Simulation summary

## amorphous SiO2 with 4.1 OH per nm², reaction O-H* + HfCp(NMe2)3 → O-Hf(C5H5)(NMe2)2* + HNMe2 (HfCp(NMe2)3 = (cyclopentadienyl)tris(dimethylamido)hafnium) at a full inhibitor layer of 1,3-dimethylimidazol-2-ylidene (bound by IMe + H* → C5H9N2*; 0.7 per nm²), 1.45 nm² cell
HSE06-D3(BJ)//r2SCAN+rVV10 results
remark: not checked against measurements; one patch of a glass that a learned potential made; the separated products may be too high; the slab has a lower form
reaction energy (from the separated reactants to the separated products): -1.83 eV

## amorphous InGaZnO4, In atom (bonded to 4 O at 2.00 to 2.22 Å), defect-free quenched configuration #8
HSE06 on r2SCAN geometries results
remark: such values missed their lab check, which had only other elements; a learned potential made the glass
quadrupole coupling C_Q of ¹¹⁵In: -360 MHz